Compound & Space group & System & experiment & Method & Remark & Result \\
\hline
cubic Laves phase cerium dialuminide & - & Al$_{\mathrm{Ce}}$ (q = 0) defect, 24-atom cell, Al-rich & - & GGA-PBEsol & - & defect formation enthalpy ΔH$_f$ 0.0 eV \\
WSiC$_2$ & P6$_3$mc & N$_{\mathrm{C}}$ defect (4-fold site), 1 in 16 & - & r²SCAN & doubtful: it includes the strain energy of another functional's geometry & substitutional energy -1.5 eV \\
trigonal WVS₂Te₂ & P3m1, No. 156 & iodine at the tellurium position (next to 3 V), 1/8 substitution & - & PBE+D3(BJ) & - & substitutional energy -0.2 eV \\
BaCu$_2$Ga (11$\bar{2}$0) surface & R$\bar{3}$m & 8.7 Å film & - & GGA-PBEsol & doubtful: it includes the strain energy of another functional's geometry & surface energy per unit area 0.9 J/m2 \\
ordered In$_{1.5}$Ga$_{0.5}$O$_3$ & R3 & - & - & GGA-PBEsol & - & average high-frequency dielectric constant 4.988; direction-averaged n(0) 2.233 \\
CSi3O8 & P-4 & - & - & HSE06@PBE & - & calculated electronic band gap 8.3 eV \\
3R-MoS2 & R3m & sheet, 1 layer & MoS2 (P63/mmc): electron affinity 4 eV & LDA & - & electron affinity (EA) 4.2 eV \\
MgZnSe2 & - & (11-20) film, about 8 Å thick ({110} on the underlying cubic axes), with O for the outermost Se & - & PBE+D3 & - & ionization potential (IP) 5.4 eV \\
Cs3Cu2AuZr3N6 & C222 & - & - & WC & - & calculated electronic band gap 0.3 eV \\
Co$_2$NiCu$_2$Al$_5$ & P4mm & - & - & r²SCAN & - & D(E) averaged from about 0.4 eV below to about 0.4 eV above E$_F$ 0.303 states/eV per atom; spin polarisation of the electronic states near the Fermi level 10.51 %; max. atomic spin moment m$_s$ 0.707 Bohr magnetons \\
HfNiSi & F-43m & (110) surface, 8.1 Å film & - & GGA-PBEsol & - & electron affinity (EA) 3.9 eV \\
PdPtSTe & R3m & - & - & r2SCAN+D3(BJ) & - & a-axis lattice constant 3.802 angstrom; lattice parameter c 18.96 angstrom; theoretical density 9.678 g/cm³; mean distance to the closest neighbouring atom 2.470 angstrom; average interlayer spacing 6.321 angstrom \\